Calculated properties

Task: estimate the PBEsol result for the band of the antisymmetric Hf-O stretch of O bonded to three Hf (mixed with the bend of OH bonded to two Hf; the highest in wavenumber of 3 such; one mode per cell) at the reacting site after the step O-H* + O-HfCl3* → (O)2HfCl2* + HCl (earlier: HfCl4 binds at O-H and loses Cl as HCl; one surface proton had also moved) on hydroxylated m-HfO2(001) with 7.6 bridging OH/nm² (1.1 nm² surface cell) (remark: the product may have lower forms).
Answer: mean length of the stretching bonds 1.986 Å

Task: estimate the r2SCAN result for a Zn atom (bonded to 4 O; 3.99 Å from the defect) at interstitial H (charge -1; as H on metal; nearest metals Zn at 1.6 Å, Zn at 1.9 Å, In at 2.0 Å, Zn at 2.2 Å and In at 3.4 Å) in amorphous In-Ga-Zn-O (In:Ga:Zn = 5:1:6) (remark: such values missed their lab check; a learned potential made the glass; usually not the lowest form at this charge).
Answer: quadrupole coupling C_Q of ⁶⁷Zn -20.5 MHz and field-gradient asymmetry η 0.86

Task: estimate the PW6B95-D3(BJ) on a saddle from the learned potential OrbMol-v2 result for the vapor-phase conversion of RuH2Cl2 and SiH4 into RuH3Cl and SiH3Cl by exchange of ligands (remark: not checked against measurements; DFT didn't confirm this saddle).
Answer: transition-state electronic energy relative to the separated reactants (singlet path, step 1 of 2) 29.9 kJ/mol and transition-state electronic energy relative to the separated reactants (triplet path) 98.6 kJ/mol

Task: estimate the HSE06 result for the Li–N complex (Li_i–N_O) in beta-gallium sesquioxide [C2/m, monoclinic] (charge +1, spin 1/2, on the O site with 3 Ga at a mean 1.87 Å, about C1 symmetry, nucleus: Ga with 3 O at 1.83 to 1.86 Å and 1 N at 1.89 Å, 1.89 Å from the atom with the most spin).
Answer: quadrupole coupling eQVzz/h of ⁶⁹Ga 18.2 MHz, field-gradient asymmetry η 0.20, net spin on the atom (in its Voronoi cell) -0.001 electrons, net s spin on the atom (in its PAW sphere) -0.007 electrons, net p spin on the atom (in its PAW sphere) -0.010 electrons and net d spin on the atom (in its PAW sphere) 0.009 electrons

Q: What does PBEsol give for the Co impurity on the (111) surface of iridium [Fm-3m, cubic] (unreconstructed (332) vicinal face, close-packed B ledges with triangular microfacets, 12.5 Å terraces, Co(ad) in an hcp hollow on the terrace, one per 8.1 Å of ledge)?
A: The magnetic moment of Co is 1.8 μB.

Task: estimate the r2SCAN+rVV10 result for a Hf atom (bonded to 4 N, and to O of the surface) of intact adsorbed Hf(NEt2)4 on SiO2 (amorphous, 4.1 surface F per nm²) (coverage 0.69 × 10¹⁴ cm⁻²) (remark: one small patch, and a learned potential made the glass; the surface is metastable, as it has a lower form).
Answer: shortest bond length Hf-N 2.02 Å, longest bond length Hf-N 2.31 Å, bond length Hf-O (to the surface) 2.31 Å and height above the adsorbate-free surface's top heavy atom 1.7 Å

Q: What does HSE06 give for the H–Se complex (H_i–Se_As) in gallium monoarsenide (charge +1, spin 1/2, about C3v symmetry, nucleus: Ga with 4 As at 2.44 to 2.45 Å, 5.86 Å from the atom with the most spin, mean of 3 alike) (remark: this charge is never the stable one)?
A: The net spin on the atom (in its Voronoi cell) is 0.007 electrons, the net s spin on the atom (in its PAW sphere) is 0.002 electrons and the net p spin on the atom (in its PAW sphere) is 0.005 electrons.

Q: What does rev-vdW-DF2 give for the reaction H2* → 2 H* on Al/Rh-terminated RhAl(110) precovered with 15.8 Al per nm² (1.01 nm² cell) (remark: not checked against measurements; the surface itself rearranges)?
A: The reaction energy (each species adsorbed separately) is -0.20 eV.

Task: estimate the rev-vdW-DF2 on r2SCAN+rVV10 geometries result for one Ne atom in LaAlO3 in the amorphous state (lowest-energy site in one cell, centered 2.56 Å from the nearest atom of the pristine glass, shortest contact Ne–O 2.64 Å) (remark: not checked against measurements; a learned potential made the glass).
Answer: solution energy (from the free gas, negative if bound) 0.45 eV

Q: What does HSE06 on r2SCAN geometries give for an O atom (bonded to 1 In, 1 Ga and 1 Zn at 1.94 to 2.14 Å) in amorphous In-Ga-Zn oxide (In:Ga:Zn = 2:3:1) (defect-free, quenched sample 4) (remark: such values missed their lab check; a learned potential made the glass)?
A: The quadrupole coupling C_Q of ¹⁷O is 4.73 MHz.

Q: What does transition-state theory with Eckart tunneling on r2SCAN-D4//ωB97X-D3(BJ) give for the gas-phase ligand exchange MoO2(acac)2 + SiH(CH3)3 → MoH(O)2(acac) + Si(CH3)3(OC(CH3)(CHC(CH3)(O))) (acac: acetylacetonate) (remark: not checked against measurements; part of the path wasn't followed, so the barrier may be higher)?
A: The log10 of the rate constant in cm³ molecule⁻¹ s⁻¹ (100 °C, high-pressure limit) is -34.4, the log10 of the rate constant in cm³ molecule⁻¹ s⁻¹ (200 °C, high-pressure limit) is -30.5, the log10 of the rate constant in cm³ molecule⁻¹ s⁻¹ (300 °C, high-pressure limit) is -27.9 and the log10 of the rate constant in cm³ molecule⁻¹ s⁻¹ (400 °C, high-pressure limit) is -26.0.

Q: What does r2SCAN+rVV10 give for a shorted capacitor of tetragonal (P4mm) BaTiO3 (001) between O-ended RuO2(110) electrodes (11 cation planes thick, ending in TiO2, rutile RuO2 strained to fit the film, abrupt single-domain model, polarity named as it started, at the interface that the polarization points away from) (remark: not checked against measurements; the film didn't stay uniform, so its phase and any polarization are only the starting ones)?
A: The areal density of contacts from the film's Ti to the electrode's O is 5.1 per nm², the shortest length of contacts from the film's Ti to the electrode's O is 1.86 Å, the mean length of contacts from the film's Ti to the electrode's O is 2.05 Å, the areal density of contacts from the film's O to the electrode's Ru is 5.1 per nm², the shortest length of contacts from the film's O to the electrode's Ru is 1.94 Å and the mean length of contacts from the film's O to the electrode's Ru is 1.97 Å.

Task: estimate the result of a collision-limit estimate on CCSD(T)//PBE0-D3(BJ) for the gas-phase reaction Hf(NMe2)(OMe)3 → Hf(OMe)3 + NMe2 (remark: not checked against measurements).
Answer: log10 of an upper bound on the high-pressure rate constant in s⁻¹ (200 °C) -22.3, log10 of an upper bound on the high-pressure rate constant in s⁻¹ (300 °C) -15.0 and log10 of an upper bound on the high-pressure rate constant in s⁻¹ (400 °C) -9.9

Task: estimate the RPBE on r2SCAN geometries result for an extra Ga atom in amorphous TiSi (relaxed from the largest voids, mean over sites) (remark: the same calculation in r2SCAN missed its lab check; a learned potential made the glass; single hops understate the barrier to diffusion).
Answer: barrier of the easiest single hop 0.90 eV and solution energy at the easiest hop's saddle (against bulk Ga) 1.53 eV

Q: What does HSE06 ΔSCF on r2SCAN+rVV10 geometries give for an F atom (in F5Mo; bonded to Mo; F-Mo 1.84 Å; one of 3 alike) of reacted MoF6 (split into F5Mo (on O and Y) and F (on Y)) on clean bixbyite Y2O3(111) surface (coverage 0.52 × 10¹⁴ cm⁻²) (remark: not checked against measurements; other products may be lower; less sure, as electrons probably drifted into a level that the hole pulls down)?
A: The core-level F 1s binding-energy shift (relative to F bonded to Mo in gaseous MoF6) is -2.82 eV.

Q: What does HSE06-D3(BJ)//r2SCAN+rVV10 give for the reaction SiH(NMe2)3 → SiH(NMe2)2* + NMe2* (dissociative adsorption) on bare monoclinic ZrO2(-111) (cell area 1.33 nm²) (remark: not checked against measurements)?
A: The adsorption energy before reaction (negative if bound) is -2.10 eV, the reaction energy (from the separated reactants to the product) is -2.20 eV and the reaction energy (from the separated reactants to the product, at the best site found) is -2.61 eV.

Q: What does r2SCAN give for elemental rhodium [Fm-3m, cubic] (compressed along the [110] axis, cell otherwise free to relax) (remark: past the first instability in r2SCAN)?
A: The true compressive stress (at 19% compressive strain) is 115.1 GPa, the true compressive stress (at 20% compressive strain) is 122.8 GPa and the true compressive stress (at 22% compressive strain) is 150.4 GPa.

Task: estimate the HISS result for the C–Ge complex (C_i–Ge_Si) in elemental silicon (spin magnetic moments of 0 and 1 μB in charge states 0 and -1, respectively) (remark: such values missed their lab check).
Answer: vertical emission energy if radiative (electron capture at charge 0) 0.08 eV, vertical photoionization energy (electron release from charge -1) 0.35 eV, vertical emission energy if radiative (hole capture at charge -1) 1.08 eV and vertical photoionization energy (hole release from charge 0) 1.34 eV

Task: estimate the r2SCAN ΔSCF on r2SCAN+rVV10 geometries result for a surface As atom (bonded to 3 In, and to Zn of the adsorbate; 0.3 Å below the adsorbate-free surface's top heavy atom) beside the adsorbed product of the step ZnEt2 → ZnEt* + Et* on pristine InAs(110) (coverage 0.64 × 10¹⁴ cm⁻²) (remark: its lab check passed, but had no case like this; the product may have lower forms).
Answer: core-level As 3d5/2 binding-energy shift (relative to the substrate's own line) 0.13 eV, initial-state part of the As 3d5/2 shift (relative to the substrate's own line) -0.07 eV and final-state (screening) part of the As 3d5/2 shift (relative to the substrate's own line) 0.20 eV

Task: estimate the r2SCAN result for an O atom (bonded to 2 In and 1 Zn; 3.46 Å from the defect) at interstitial H (charge +1; as a hydroxyl; nearest metals Zn at 2.4 Å, In at 2.5 Å, Zn at 2.5 Å, In at 2.9 Å and Zn at 3.1 Å) in amorphous In-Zn oxide (In:Zn = 2:1) (remark: such values missed their lab check; a learned potential made the glass).
Answer: quadrupole coupling C_Q of ¹⁷O -4.32 MHz and field-gradient asymmetry η 0.74

Task: estimate the PBEsol + Kubo-Greenwood result for amorphous-phase Ru36Al54N10 (prepared by melt quenching, static atoms) (remark: the same calculation in r2SCAN missed its lab check on glasses; the true value may be far higher, owing to localization; a learned potential made the glass).
Answer: residual resistivity 319 μΩ cm

Q: What does r2SCAN on HSE06 geometries give for a silicon–oxygen divacancy (VSi–VO) in zircon-type ZrSiO4 (charge -1, spin 1/2, about C1 symmetry, nucleus: Zr with 8 O at 1.92 to 2.38 Å, 4.51 Å from the atom with the most spin) (remark: this charge is never the stable one)?
A: The net spin on the atom (in its Voronoi cell) is 0.003 electrons.

Task: estimate the r2SCAN result for the N–N complex (N_i–N_i) in aluminium nitride (charge +2, Cs symmetry, local vibrational mode: the 3rd highest of 4, mainly a stretch of N-N).
Answer: isotope shift of the harmonic wavenumber (¹⁵N in place of ¹⁴N at both of the defect's N) -20.5 cm-1 and isotope shift of the harmonic wavenumber (¹⁵N in place of ¹⁴N at an N 1.37 Å from the defect's N) -14.6 cm-1

Task: estimate the PBEsol ΔSCF on r2SCAN+rVV10 geometries result for an N atom (bonded to 2 C and Si, and to Ru of the surface; one of 2 alike) of intact adsorbed SiH2(NMe2)2 on Ru(0001)-(2×2) with 0.25 ML of O in hcp sites (coverage 0.99 × 10¹⁴ cm⁻²) (remark: not checked against measurements; at best metastable, as a reacted form is lower; a bond of the surface opens).
Answer: core-level N 1s binding-energy shift (relative to N bonded to 2 C and Si in gaseous SiH2(NMe2)2, after adding the adsorbate-free surface's work function) -0.59 eV